According to DFT (r2SCAN), an In atom (with a share of the trapped electrons; neighbours O at 2.19, 2.20, 2.23, 2.24 and 2.28 Å; nearest metal Ga at 2.95 Å; 1.85 Å from the defect) at an O vacancy (charge 0; the missing O was bonded to 3 In and 1 Ga; nearest metals Ga at 1.4 Å, In at 1.9 Å, In at 2.2 Å, In at 2.6 Å and Ga at 3.4 Å) in non-crystalline InGaZnO4 (remark: such values missed their lab check, which had only other elements; a learned potential made the glass; the sign means little, as η is near 1) has a C_Q(¹¹⁵In) of 72 MHz and a η (EFG) of 0.85.

According to DD-PBE0 on HSE06 geometries, the Cr_Si defect in low quartz (silica) (charge +1, spin 1/2, about C2 symmetry, nucleus: Si with 4 O at 1.59 to 1.67 Å, 3.17 Å from the atom with the most spin, mean of 2 alike) (remark: the isotropic part lacks core polarization) has a ²⁹Si a_iso of -3.02 MHz and a ²⁹Si anisotropic HFCC A_aniso (A∥ = A_iso + 2A_aniso) of -0.68 MHz.

At the r2SCAN ΔSCF on r2SCAN+rVV10 geometries level, a Hf atom (in HfI2; bonded to 2 I, and to 3 O of the surface) of the adsorbed product of the step O-H* + O-HfI3* → (O)2HfI2* + HI (earlier: HfI4 binds at O-H and loses I as HI) on hydroxylated monoclinic HfO2(-111), with 2.3 terminal OH and 2.3 bridging OH per nm² (coverage 0.76 per nm²) (remark: not checked against measurements; the product may have lower forms; less sure for a transition metal in a compound) shows a Hf 4f7/2 BE shift from Hf with 4 bonded I neighbors in HfI4 vapor of -2.22 eV, a ΔBE_initial(Hf 4f7/2) vs. Hf bonded to 4 I in HfI4(g) of -1.77 eV and an electronic relaxation part of the hafnium 4f7/2 XPS shift, referenced to Hf attached to 4 I in HfI4 vapour of -0.45 eV.

According to RPBE//rev-vdW-DF2, the reaction MoCp(CO)2(NO)(g) + 4/3 O3(g) → Mo(s) + 7 CO(g) + 5/2 H2(g) + 1/2 N2(g) (remark: this method missed its lab check, putting depositions too far uphill) has a reaction energy (electronic) of -4.08 eV, a ΔrG at 200 °C, pi = 1 bar for every gas of -10.23 eV, a ΔrG at 300 °C, pi = 1 bar for every gas of -11.34 eV and a ΔrG at 400 °C, pi = 1 bar for every gas of -12.45 eV.

According to HSE06//r2SCAN+rVV10, the reaction OH(surface) + HF(g) → F(surface) + H2O(g) on (2×1)-reconstructed Si(100) with OH/H-capped dimers (one of each per dimer, every OH on the same side of the row) after OH→F exchange of 0.8 per nm² (1.18 nm² supercell) (remark: r2SCAN+rVV10 missed its lab check on metals) has a mean reaction energy between zero coverage and this coverage of -0.35 eV.